{"formula": "Mn3Pd7", "sg": "C2/m", "case": "no spin", "xc": "BEEF-vdW", "remark": "doubtful: it includes the strain energy of another functional's geometry", "ΔE vs. FM start [meV per Mn atom]": 1543}
{"formula": "Mo3Ba2O8", "sg": "C2/m", "xc": "PBEsol", "density of states within about 0.4 eV of the Fermi energy [states/eV per atom]": 0.450, "spin polarization ratio near the Fermi energy [%]": 48.27, "largest local magnetic moment (spin contribution) [Bohr magnetons]": 1.901}
{"formula": "VSc2PO8", "sg": "I-4m2", "case": "under 6 GPa", "xc": "AM05", "electron effective mass [mₑ]": 1.42}
{"formula": "CaCu4As2", "sg": "R-3m", "case": "+1.2% shear strain between [11-20] and [1-100]", "xc": "PBEsol", "density of states within about 0.2 eV of the Fermi energy [states/eV per atom]": 0.215, "ΔE vs. the undeformed cell [meV/atom]": 0.358, "shear stress [GPa]": 0.609}
{"formula": "Bi", "sg": "Pnma", "case": "under 2 GPa", "xc": "LDA", "avg. Fermi velocity vF [10⁵ m/s]": 7.658}
{"formula": "MoTa3Se6Te2", "sg": "Pmm2", "xc": "r2SCAN+D3(BJ)", "atomic volume [Å³/atom]": 23}
{"formula": "Pd2Co7Y3", "sg": "R-3m", "xc": "PBEsol+DMFT", "highest long-lived on-site d-electron moment in the paramagnetic (PM) phase [Bohr magnetons]": 0.578, "maximum instantaneous local moment of a d shell [Bohr magnetons]": 1.543, "quasiparticle mass renormalisation": 1.917}
{"formula": "C22H32Se4", "sg": "P-1", "case": "lattice parameters set to C22H32S4 values", "xc": "PBEsol+D3", "hole eff. mass (directional harmonic avg.) [mₑ]": 1.374}